r2SCAN+rVV10 gives C7H10N2O2 (P-1) a mean electron effective mass of 8.30 electron masses. r2SCAN+U gives CsPuBr6 (R-3m) a formation energy of -1.47 eV per atom. r2SCAN predicts that ZnGa2O4 spinel has an electron density of states mass of 0.27 m_e, an effective density of conduction states at 300 K of 3.5e+18 per cm³, a distance to the next conduction band of 3.52 eV, a hole mass of 2.1 m_e, a hole density of states mass of 13 m_e and an effective density of valence states at 300 K of 1.2e+21 per cm³. r2SCAN gives Cs2 F12 Mg3 Y1 (R-3m) a formation energy of -3.55 eV per atom.